ZrMoTi2Si4 (Pm) was studied in r2SCAN, where its mean distance from the Mo site to its 7 nearest neighbours equals 2.600 Å.